First-principles data

quartz-type germanium oxide, B incorporated on the Ge sublattice, with the pure elements as reservoirs by r²SCAN with HSE06 band edges (remark: not checked against measurements) => formation energy with Fermi level in mid gap 0.24 eV, most stable charge with Fermi level in mid gap -1 e